First-principles data

MgZnHf2O6 (space group R3) by PW91 (remark: doubtful: it includes the strain energy of another functional's geometry) -> energy of mixing from ZnHfO3 and MgHfO3 in the R3c structure 0.763 meV/atom